With r2SCAN meta-GGA, we obtain for TiAl2BaO6 in I-42m, No. 121 (remark: doubtful: two programs disagree under PBEsol) an electron effective mass of 1.55 m_0.
With LDA+U, we obtain for ZrBi2Ag2O4Se2 in I4/mmm, No. 139 an electron effective mass of 0.21 m_0.
Calculations on PbSiOSe2 in P212121, No. 19 with r²SCAN+rVV10 yield an electron effective mass of 0.49 m_0.
With r²SCAN+D3(BJ), we obtain for C6H10N2O4 in Ibam, No. 72 (at 6 GPa) an electron effective mass of 2.50 m_0.
With HSE06 hybrid DFT, we obtain for BaCF in C2/m, No. 12 an electron effective mass of 0.86 m_0.
With DFT (PBEsol), we obtain for NaBiPb2O6 in C2/m an electron effective mass of 0.54 m_0.
With AK13, we obtain for C4H5N2O3P in P21/c, No. 14 (at 4 GPa) an electron effective mass of 3.51 m_0.
Calculations on Be2Ge2P3Sb in C2, No. 5 with r2SCAN meta-GGA yield an electron effective mass of 0.34 m_0.